{"formula": "the reaction Ru(CH3)Cp(CO)2* → RuCp(CO)2* + CH3* on Ru(0001) precovered with 10.1 O per nm²", "case": "1.59 nm² cell", "xc": "harmonic transition-state theory on optB88-vdW//rev-vdW-DF2", "remark": "the same calculation in rev-vdW-DF2 missed its lab check on clean surfaces' barriers; any barrier to entering the layer is left out; may be too fast, as any rise to the separated fragments isn't counted", "log10 of the reaction probability per collision from the gas (300 °C, if the layer doesn't block it)": -3.4}
{"formula": "reaction MoHCp(CO)3* → MoH(CO)3* + (Cp)* on Mo(110) precovered with 1.7 (Cp) per nm²", "case": "cell cross-section 1.75 nm^2", "xc": "harmonic transition-state theory on rev-vdW-DF2", "remark": "this method missed its lab check on clean surfaces' barriers; only an estimate, as no saddle converged; may be too fast, as any rise to the separated fragments isn't counted", "log10 of the reaction probability per collision from the gas (300 °C, if the layer doesn't block it)": 0.0}
{"formula": "elementary step CH3OH* → CH3* + OH* on Ir(211) at an F precoverage of 12.8 nm⁻²", "case": "cell cross-section 1.09 nm^2", "xc": "harmonic transition-state theory on RPBE//rev-vdW-DF2", "remark": "the barrier may be far too high, as the path may not begin at the reactant's lowest pose; any barrier to entering the layer is left out", "log10 of the reaction probability per collision from the gas (300 °C, if the layer doesn't block it)": -15.1}